First-principles data

| Crystal | Space group | Case | Functional | Remark | Result |
|---|---|---|---|---|---|
| amorphous indium gallium oxide with an atomic In:Ga ratio of 1:1 | - | Ga atom (with a share of the trapped electrons; neighbours O at 1.89 and 2.03 Å; H at 1.70 Å; nearest metal In at 2.64 Å; 1.53 Å from the defect) at an O vacancy holding one H (charge -1; as H on metal; the missing O was bonded to 3 In and 1 Ga; nearest metals Ga at 1.5 Å, In at 2.4 Å, In at 2.4 Å, In at 2.5 Å and Ga at 3.6 Å) | HSE06 ΔSCF on r²SCAN geometries | not checked against measurements; a learned potential made the glass; it may ionize in a larger cell; metals trap two of the electrons, and in HSE06 such forms are almost never as stable as charge +1; without the cell's charged background, about 0.2 eV higher per unit of positive charge | Ga 2p core-level binding energy shift relative to the Ga average in the defect-free film -0.18 eV |
| amorphous indium gallium oxide with an atomic In:Ga ratio of 2:1 | - | Ga atom (neighbours O at 1.83, 1.86, 1.88, 1.98 and 2.28 Å; nearest metal Ga at 2.88 Å; 2.76 Å from the defect) at interstitial H (charge +1; as a hydroxyl; nearest metals Ga at 2.4 Å, In at 2.6 Å, Ga at 2.7 Å, In at 2.7 Å and Ga at 2.8 Å) | HSE06 ΔSCF on r²SCAN geometries | not checked against measurements; a learned potential made the glass; without the cell's charged background, about 0.2 eV higher per unit of positive charge | Ga 2p core-level binding energy shift relative to the Ga average in the defect-free film 0.32 eV |
| SiO2 on the polar faces of GaN | - | Ga atom (bonded to 3 N at 1.85 to 1.87 Å; 0.0 Å from the defect's centre; 1.1 Å into the GaN from the interface at the Ga face (0001) of GaN) at a Ga dangling bond (backed by three N) (charge +1; 1.1 Å into the GaN from the interface at the Ga face (0001) of GaN) in a stack | r²SCAN ΔSCF on HSE06 geometries | atoms' shifts narrowly missed their lab check; one small model of the interface | Ga 2p CLS vs. the mean BE in the defect-free GaN interior 1.27 eV |
| amorphous indium gallium oxide with an atomic In:Ga ratio of 1:5 | - | Ga atom (neighbours O at 1.84, 1.85, 1.90 and 2.28 Å; H at 1.59 Å; nearest metal Ga at 2.99 Å; 1.59 Å from the defect) at an O vacancy holding one H (charge +1; as H on metal; the missing O was bonded to 3 Ga; nearest metals Ga at 1.8 Å, Ga at 2.0 Å, Ga at 2.1 Å, Ga at 3.1 Å and Ga at 3.6 Å) | LAK ΔSCF on r²SCAN geometries | not checked against measurements; a learned potential made the glass; without the cell's charged background, about 0.2 eV higher per unit of positive charge | Ga 2p core-level binding energy shift relative to the Ga average in the defect-free film -0.43 eV |
| Al0.25Ga0.75N with Si3N4 films on its polar faces | - | Ga atom (bonded to 3 N at 1.85 to 1.88 Å; 2.4 Å from the defect's centre; 4.1 Å into the Al0.25Ga0.75N from the interface at the N face (000-1) of Al0.25Ga0.75N) at an N vacancy (charge +3; 3.3 Å into the Al0.25Ga0.75N from the interface at the N face (000-1) of Al0.25Ga0.75N) in a stack | HSE06 ΔSCF | atoms' shifts narrowly missed their lab check; one small model of the interface; not converged with the cell's size | Ga 2p CLS vs. the mean BE in the defect-free Al0.25Ga0.75N interior 1.88 eV |
| zinc blende GaAs | F-43m | carbon–lithium defect pair (C_As–Li_i), charge 0, atom: Ga with 1 C at 2.10 Å, 3 As at 2.48 to 2.59 Å and 1 Li at 2.62 Å, 2.1 Å from the defect | HSE06 ΔSCF on r²SCAN geometries | such values missed their lab check, which had only other elements; one k-point can split like atoms by about 0.3 eV | change in gallium 2p binding energy from its perfect-crystal value 0.04 eV |
| amorphous gallium zinc oxide with an atomic Ga:Zn ratio of 1:2 | - | Ga atom (with a share of the trapped electrons; neighbours O at 1.83, 1.89 and 1.90 Å; nearest metal Zn at 2.58 Å; 1.59 Å from the defect) at an O vacancy (charge 0; the missing O was bonded to 1 Ga and 2 Zn; nearest metals Zn at 1.3 Å, Ga at 1.6 Å, Zn at 1.7 Å, Zn at 3.4 Å and Ga at 3.5 Å) | HSE06 ΔSCF on r²SCAN geometries | not checked against measurements; a learned potential made the glass | Ga 2p core-level binding energy shift relative to the Ga average in the defect-free film -0.52 eV |
| amorphous oxide with a metal composition of In:Ga:Zn = 1:4:1 | - | Ga atom (with a share of the trapped electrons; neighbours O at 1.90, 1.91 and 1.93 Å; nearest metal In at 2.68 Å; 3.85 Å from the defect) at interstitial H (charge -1; as a hydroxyl; nearest metals Ga at 2.5 Å, In at 2.7 Å, In at 2.8 Å, In at 3.2 Å and Ga at 3.2 Å) | LAK ΔSCF on r²SCAN geometries | not checked against measurements; a learned potential made the glass; metals trap two of the electrons, and in HSE06 such forms are almost never as stable as charge +1; without the cell's charged background, about 0.2 eV higher per unit of positive charge | Ga 2p core-level binding energy shift relative to the Ga average in the defect-free film -1.18 eV |
| amorphous In-Ga oxide (In:Ga = 1:2) | - | Ga atom (neighbours O at 1.77, 1.78 and 1.78 Å; nearest metal Ga at 2.88 Å; 2.45 Å from the defect) at an O vacancy (charge +2; the missing O was bonded to 3 Ga; nearest metals Ga at 2.1 Å, Ga at 2.4 Å, Ga at 2.5 Å, In at 3.2 Å and Ga at 3.3 Å) | LAK ΔSCF on r²SCAN geometries | not checked against measurements; a learned potential made the glass; without the cell's charged background, about 0.2 eV higher per unit of positive charge | Ga 2p core-level binding energy shift relative to the Ga average in the defect-free film 0.96 eV |
| amorphous oxide with a metal composition of In:Ga:Zn = 2:1:3 | - | Ga atom (neighbours O at 1.81, 1.82, 1.87 and 1.90 Å; nearest metal Zn at 2.80 Å), sample 5, generated by quenching, no defect introduced | r²SCAN ΔSCF | not checked against measurements; a learned potential made the glass | Ga 2p core-level binding energy shift relative to the Ga average in the defect-free film 0.20 eV |
| amorphous oxide with a metal composition of In:Ga:Zn = 1:3:2 | - | metal with a share of the trapped electrons at an O vacancy holding one H (charge -1; with two electrons trapped on metals) | r²SCAN ΔSCF | not checked against measurements; a learned potential made the glass; without the cell's charged background, about 0.2 eV higher per unit of positive charge; some sites may ionize in a larger cell; some sites aren't minima in HSE06; some sites include a lasting rearrangement of the glass; most sites are probably less stable than at charge +1 | Ga 2p XPS binding-energy shift from the element's average in the defect-free film (mean over 22 Ga-occupied sites) -0.52 eV; lowest Ga 2p binding energy shift among 22 Ga sites with respect to the Ga average in the defect-free film -1.29 eV; highest gallium 2p binding-energy shift among the 22 sites occupied by gallium, with that element's mean in the defect-free film taken as zero 0.08 eV |
| amorphous gallium zinc oxide with an atomic Ga:Zn ratio of 2:1 | - | Ga atom (neighbours O at 1.80, 1.87, 1.88 and 1.88 Å; nearest metal Ga at 2.87 Å; 2.11 Å from the defect) at an O vacancy (charge +2; the missing O was bonded to 2 Ga and 2 Zn; nearest metals Ga at 2.1 Å, Zn at 2.2 Å, Ga at 2.4 Å, Ga at 3.5 Å and Zn at 3.5 Å) | LAK ΔSCF on r²SCAN geometries | not checked against measurements; a learned potential made the glass; includes a lasting rearrangement of the glass; without the cell's charged background, about 0.2 eV higher per unit of positive charge | Ga 2p core-level binding energy shift relative to the Ga average in the defect-free film 0.44 eV |
| amorphous oxide with a metal composition of In:Ga:Zn = 1:2:1 | - | Ga atom (with a share of the trapped electrons; neighbours O at 1.87, 1.94 and 1.99 Å; nearest metal Ga at 2.57 Å; 1.54 Å from the defect) at an O vacancy (charge 0; the missing O was bonded to 1 In and 2 Ga; nearest metals Ga at 1.4 Å, Ga at 1.5 Å, In at 3.3 Å, In at 3.4 Å and Ga at 3.5 Å) | r²SCAN ΔSCF | not checked against measurements; a learned potential made the glass; includes a lasting rearrangement of the glass | Ga 2p core-level binding energy shift relative to the Ga average in the defect-free film -0.32 eV |
| amorphous indium gallium oxide with an atomic In:Ga ratio of 3:1 | - | Ga atom (neighbours O at 1.83, 1.84, 1.91 and 1.97 Å; nearest metal Ga at 3.17 Å; 2.04 Å from the defect) at an O vacancy (charge +2; the missing O was bonded to 3 In and 1 Ga; nearest metals Ga at 2.0 Å, In at 2.3 Å, In at 2.7 Å, In at 2.8 Å and In at 3.1 Å) | LAK ΔSCF on r²SCAN geometries | not checked against measurements; a learned potential made the glass; without the cell's charged background, about 0.2 eV higher per unit of positive charge | Ga 2p core-level binding energy shift relative to the Ga average in the defect-free film 0.58 eV |
| amorphous gallium zinc oxide with an atomic Ga:Zn ratio of 5:1 | - | Ga atom (with a share of the trapped electrons; neighbours O at 1.88, 1.90 and 1.97 Å; nearest metal Ga at 2.49 Å; 1.21 Å from the defect) at an O vacancy (charge 0; the missing O was bonded to 3 Ga; nearest metals Ga at 1.2 Å, Ga at 1.7 Å, Ga at 2.6 Å, Ga at 3.1 Å and Ga at 3.1 Å) | HSE06 ΔSCF on r²SCAN geometries | not checked against measurements; a learned potential made the glass; includes a lasting rearrangement of the glass | Ga 2p core-level binding energy shift relative to the Ga average in the defect-free film -0.29 eV |
| amorphous oxide with a metal composition of In:Ga:Zn = 2:1:1 | - | Ga atom (with a share of the trapped electrons; neighbours O at 1.87, 1.95 and 1.96 Å; nearest metal In at 2.66 Å; 1.62 Å from the defect) at an O vacancy with one H 2.3 Å away (charge -1; as H on metal; the missing O was bonded to 1 In, 1 Ga and 1 Zn; the metals nearest to the vacant site are Ga at 1.6 Å, In at 1.8 Å, Zn at 2.6 Å, Zn at 2.9 Å and Ga at 3.4 Å) | HSE06 ΔSCF on r²SCAN geometries | not checked against measurements; a learned potential made the glass; metals trap two of the electrons, and in HSE06 such forms are almost never as stable as charge +1; without the cell's charged background, about 0.2 eV higher per unit of positive charge | Ga 2p core-level binding energy shift relative to the Ga average in the defect-free film -0.47 eV |
| zinc blende GaP | F-43m | nitrogen–vacancy defect pair (NP–VP), charge +3, atom: Ga with 1 N at 1.95 Å and 2 P at 2.34 Å, 2.0 Å from the defect | HSE06 ΔSCF on r²SCAN geometries | such values missed their lab check, which had only other elements; one k-point can split like atoms by about 0.3 eV | change in gallium 2p binding energy from its perfect-crystal value 1.78 eV |
| GaN with Si3N4 films on its polar faces | - | Ga atom (bonded to 1 H at 1.81 Å and 4 N at 1.97 to 2.02 Å; bonded to the added H; 4.0 Å into the GaN from the interface at the N face (000-1) of GaN) at interstitial H (charge -1; 4.7 Å into the GaN from the interface at the N face (000-1) of GaN) in a stack | PBEsol ΔSCF on HSE06 geometries | atoms' shifts narrowly missed their lab check; one small model of the interface | Ga 2p CLS vs. the mean BE in the defect-free GaN interior -0.63 eV; gallium 2p chemical shift excluding final-state screening, referred to the average photoemission line inside the GaN without the defect -0.61 eV; final-state contribution to the Ga 2p binding-energy shift relative to the mean line inside defect-free GaN -0.02 eV |
| amorphous oxide with a metal composition of In:Ga:Zn = 2:3:1 | - | Ga atom (with a share of the trapped electrons; neighbours O at 1.85, 1.94 and 2.00 Å; nearest metal Ga at 2.47 Å; 0.93 Å from the defect) at an O vacancy (charge 0; the missing O was bonded to 2 Ga and 1 Zn; nearest metals Ga at 0.9 Å, Ga at 2.0 Å, Zn at 2.2 Å, Zn at 2.9 Å and Ga at 3.2 Å) | r²SCAN ΔSCF | not checked against measurements; a learned potential made the glass; includes a lasting rearrangement of the glass | Ga 2p core-level binding energy shift relative to the Ga average in the defect-free film -0.09 eV |
| Al2O3 film on the As-terminated In0.5Ga0.5As(001) substrate | - | Ga atom (bonded to 1 O at 1.82 Å and 3 As at 2.50 to 2.61 Å; bonded to the added O; 2.5 Å into the In0.5Ga0.5As from the interface) at an As dangling bond (backed by one As, one Ga and one In) with O in place of the As (charge -2; 1.6 Å into the In0.5Ga0.5As from the interface) in a stack | r²SCAN ΔSCF on HSE06 geometries | atoms' shifts narrowly missed their lab check; one small model of the interface; the alloy is an ordered stand-in; includes a wider rearrangement of the stack | Ga 2p CLS vs. the same atom with the defect absent -0.79 eV |